Zr₃AuZn₈ (R3m)
functional: r2SCAN meta-GGA
V/N: 16.1 Å³/atom

SrRhGa3 (P63/mmc)
functional: r2SCAN meta-GGA
(ρλ)_max (worst transport axis): 18.2 ×10⁻¹⁶ Ω m²

Ba₂Sr₂Pt₃ (C2/m)
functional: r2SCAN meta-GGA
calculated Eg (with SOC): 0.00 eV

MAB phase Mn₂AlB₂
functional: r2SCAN meta-GGA
heat of formation: -0.40 eV atom⁻¹